First-principles data

At the r2SCAN meta-GGA level, V4O2HF7 [P1, no. 1] shows an average distance from H to its 2 nearest neighbors of 1.816 Å.